First-principles data

## gallium-I(100)
the study of adsorption in HSE06 (starting from r2SCAN's structures) results
energy of oxygen adsorption with the Heyd–Scuseria–Ernzerhof (HSE06) functional: 0.44 eV

## Zn3HgTe4(010) (No. 31)
the study of adsorption in HSE06 (starting from r2SCAN+rVV10's structures) results
energy of oxygen adsorption with the Heyd–Scuseria–Ernzerhof (HSE06) functional: 2.14 eV
energy of sulfur adsorption with the Heyd–Scuseria–Ernzerhof (HSE06) functional: 0.67 eV
difference in adsorption energies (O minus S) at the HSE06 level: 1.47 eV

## CuPt-ordered AlGaAs2(11-20)
the study of adsorption in HSE06 (starting from r2SCAN+rVV10's structures) results
energy of oxygen adsorption with the Heyd–Scuseria–Ernzerhof (HSE06) functional: 0.51 eV
energy of sulfur adsorption with the Heyd–Scuseria–Ernzerhof (HSE06) functional: -0.13 eV
difference in adsorption energies (O minus S) at the HSE06 level: 0.64 eV

## Ta2ZrC2(01-15) (No. 166)
the study of adsorption in HSE06 (starting from r2SCAN's structures) results
energy of oxygen adsorption with the Heyd–Scuseria–Ernzerhof (HSE06) functional: -2.762 eV

## Ga2SrTe2Se2(011) (No. 66)
the study of adsorption in HSE06 (starting from r2SCAN+rVV10's structures) results
energy of oxygen adsorption with the Heyd–Scuseria–Ernzerhof (HSE06) functional: 1.23 eV
energy of sulfur adsorption with the Heyd–Scuseria–Ernzerhof (HSE06) functional: 0.28 eV
difference in adsorption energies (O minus S) at the HSE06 level: 0.95 eV

## β-NaFeO2-type magnesium silicon nitride(100)
the study of adsorption in HSE06 (starting from r2SCAN's structures) results
energy of oxygen adsorption with the Heyd–Scuseria–Ernzerhof (HSE06) functional: 1.40 eV
energy of sulfur adsorption with the Heyd–Scuseria–Ernzerhof (HSE06) functional: -0.50 eV
difference in adsorption energies (O minus S) at the HSE06 level: 1.90 eV

## GaMg2AgTe4(102) (No. 121)
the study of adsorption in HSE06 (starting from r2SCAN+rVV10's structures) results
energy of oxygen adsorption with the Heyd–Scuseria–Ernzerhof (HSE06) functional: 0.98 eV
energy of sulfur adsorption with the Heyd–Scuseria–Ernzerhof (HSE06) functional: 0.22 eV
difference in adsorption energies (O minus S) at the HSE06 level: 0.76 eV

## Ti8C4N(01-12) (No. 166)
the study of adsorption in HSE06 (starting from r2SCAN's structures) results
energy of oxygen adsorption with the Heyd–Scuseria–Ernzerhof (HSE06) functional: -3.662 eV